First-principles data

With DFT (r2SCAN), we obtain for Ba5O4(O2) [I4mm] a calculated band-gap energy of 2.30 eV.
Calculations on 3R-CCl2Lu2 with hybrid DFT (HSE06) yield a calculated band-gap energy of 1.70 eV.
Calculations on Cl6Na2Pt [P21/c] with hybrid DFT (HSE06) yield a calculated band-gap energy of 3.29 eV.
Calculations on ZrSnO3 [R3m] with DFT (r2SCAN) yield a calculated band-gap energy of 3.20 eV.
With DFT (r2SCAN), we obtain for BGa3O6 [Pnma] a calculated band-gap energy of 3.69 eV.
Calculations on Ag2AsCa2Sb [P3m1] with DFT (r2SCAN) yield a calculated band-gap energy of 0.16 eV.
Calculations on KBF4 [F-43m] with hybrid DFT (HSE06) yield a calculated band-gap energy of 9.41 eV.
With DFT (PBEsol), we obtain for PTaV [Pnma] a calculated band-gap energy of 0.00 eV.